When the orthorhombic TiTa₅W₆(001) surface (space group #71) (slab thickness = 20.3 Å) is calculated with vdW-DF2, the work function is 4.45 eV.
We ran HSE06 hybrid DFT on the cubic LiTaIrAl(110) surface (space group #216) (slab thickness = 19.4 Å) and found that its work function is 3.81 eV.
We ran GGA-PBEsol on the tetragonal PuOF(100) surface (space group #129) (slab thickness = 7.8 Å) (remark: doubtful) and found that its work function is 2.50 eV.
We ran rev-vdW-DF2 on a thin (112̄0)-oriented layer of NiAuSnSb (thickness: approx. 10 Å, indexing: ordered cell, substitution: Pb for outermost Sn) and found that its work function is 4.46 eV.
We ran PBEsol+SOC on the tetragonal UNiSb₂(101) surface (space group #129) (slab thickness = 7.7 Å) and found that its work function is 4.45 eV.
We ran BEEF-vdW on the (001) surface of Ti3V2N4 (space group C2/m) (18.6 Å film) and found that its work function is 4.06 eV.
When the (110) surface of CaMgLa2 (space group P4/mmm) (14.1 Å film) is calculated with DFT-LDA, the work function is 3.05 eV.
When the tetragonal W₄Rh₅Zn(101) surface (space group #123) (slab thickness = 8.2 Å) is calculated with r²SCAN+SOC, the work function is 4.30 eV.
We ran GGA-PBEsol on the orthorhombic YWC₂(110) surface (space group #62) (slab thickness = 4.3 Å) and found that its work function is 3.81 eV.
When the (010) surface of HfTa2MoC4 (space group C2/m) (4.7 Å film) is calculated with HSE06 hybrid DFT, the work function is 4.01 eV.
When a neutral Hf-on-V antisite in a sheet of HfTiV2Se8 (36-atom cell) is calculated with HSE06 hybrid DFT (remark: doubtful), the work function is 5.69 eV.
When the tetragonal Ag₈Al(001) surface (space group #139) (slab thickness = 8.1 Å) is calculated with r²SCAN+SOC, the work function is 4.28 eV.